At the RPBE on r2SCAN+rVV10 geometries level, single Y atom on free-standing monolayer 1H-MoTe2 with a single Mo vacancy (remark: not checked against measurements; leaving the opening costs more) shows a barrier to cross the sheet from its most stable binding site of 4.45 eV.
According to RPBE on r2SCAN+rVV10 geometries, one Ta atom on suspended single-layer 1T-SnS2 with a closest-spaced pair of V_S, one per face (remark: not checked against measurements; a lower state that displaces an atom of the sheet isn't counted) has a barrier to cross the sheet from its most stable binding site of 0.56 eV.
According to HSE06+rVV10 on r2SCAN+rVV10 geometries, one Sc atom on suspended single-layer 1T-TiS2 with a closest-spaced pair of V_S, one per face (remark: not checked against measurements; the empty opening is metastable; assumes that the spin changes freely; at its deepest site the atom has taken the place of one Ti, which it pushed off) has a barrier to cross the sheet from its most stable binding site of 1.21 eV.
At the r2SCAN+rVV10 level, one rhenium atom on an unsupported hexagonal BN monolayer with a 21.8° tilt boundary of five- and seven-membered rings, with N-N bonds (remark: not checked against measurements; the saddle is unconfirmed; assumes that the spin changes freely) shows a barrier to cross the sheet from its most stable binding site of 2.98 eV.
According to rev-vdW-DF2 on r2SCAN+rVV10 geometries, one Nb atom on a free-standing trigonal-prismatic (1H) MoTe2 monolayer missing one Te atom from its upper face (remark: not checked against measurements; the top is a crossing of two electronic states; assumes that the spin changes freely; leaving the opening costs more) has a barrier to cross the sheet from its most stable binding site of 4.41 eV.
At the RPBE on r2SCAN+rVV10 geometries level, single V atom on freestanding GaSe monolayer with one Se vacancy in the top Se layer (remark: not checked against measurements; assumes that the spin changes freely; leaving the opening costs more) shows a barrier to cross the sheet from its most stable binding site of 2.55 eV.
At the RPBE on r2SCAN+rVV10 geometries level, one Hf adatom on free-standing 1L 1H-MoS2 with one substitutional Re (Re_Mo) (remark: not checked against measurements; a lower state that displaces an atom of the sheet isn't counted) shows a barrier to cross the sheet from its most stable binding site of 2.51 eV.
According to rev-vdW-DF2 on r2SCAN+rVV10 geometries, one Pb atom on suspended single-layer 1T-SnS2 with a closest-spaced pair of V_S, one per face (remark: not checked against measurements) has a barrier to cross the sheet from its most stable binding site of 1.65 eV.